First-principles data

r2SCAN+rVV10 predicts that the reaction O-H* + HfI4 → O-HfI3* + HI at a full inhibitor layer of trimethoxy(propyl)silane (bound by Si(nPr)(OMe)3 + H* → SiC5H13O2* + CH4O; 2.5 per nm²) on amorphous HfO₂ surface bearing 6.7 OH groups per nm² (1.19 nm² cell) (remark: an unconfirmed saddle; one patch of a glass that a learned potential made) has a reacting H···I separation at the transition state of 1.79 Å, a reacting Hf···O separation at the transition state of 1.96 Å, a reacting O···H separation at the transition state of 1.53 Å and a reacting Hf···I separation at the transition state of 3.85 Å.